Computed values

With PBE0-D3(BJ)/SMD//B3LYP-D4 with no outer waters, we obtain for the aqueous conversion of [W(OH)4(H2O)2] (distorted octahedral, triplet) to [WO(OH)2(H2O)3] (octahedral, singlet) (balanced by liquid water) (remark: not checked against measurements) a standard Gibbs energy difference (products − reactants) at 25 °C of 51.4 kJ/mol.